formula  space group  case  theory  cell volume per atom [A^3/atom]
CuAgCdSiTe4  I-4  -  r2SCAN meta-GGA  29.7
TaNbSi<sub>3</sub>C<sub>5</sub>  P3m1  at p = 6 GPa  PET-OMat-S (machine-learned potential)  11.7
SrPt2Al9  P6/mmm  -  rMS-RPBEl  19.5
Cs<sub>4</sub>Pt<sub>2</sub>S<sub>2</sub>TeSe  Cm  at p = 8 GPa  PET-OMAD-S (machine-learned potential)  25.8
BaSr<sub>3</sub>S<sub>4</sub>  Cmmm  -  r2SCAN meta-GGA  29.0
GePb<sub>2</sub>Te<sub>3</sub>  P-3m1  -  HSE06 hybrid DFT  31.7
Ti<sub>4</sub>MoWAl<sub>6</sub>  C2/m  under uniaxial strain of -0.8% in the [010] direction  r2SCAN+SOC  15.6
SrPb2S3  P-3m1  -  AM05  26.7
Ti<sub>2</sub>WCu<sub>6</sub>  P6/mmm  -  PET-MAD-S 1.6 (machine-learned potential)  13.0
GaPSe<sub>3</sub>Te  P1  -  DFT-LDA  25.6
Ta<sub>2</sub>WTiC<sub>4</sub>  Cmmm  -  MACE-MPA-0 (machine-learned potential)  10.7
Mo2Ni  I4/mcm  -  EAM (force field)  14.2